{"formula": "Pb₃P₄", "sg": "P-43m", "xc": "PBEsol", "remark": "without LO-TO splitting", "highest Γ-point phonon frequency [cm⁻¹]": 262}
{"formula": "CaGe₂Zn₂", "sg": "I4/mmm", "case": "on the lattice of CaCu2Zn2", "xc": "HSE06", "calculated bandgap energy [eV]": 0.00}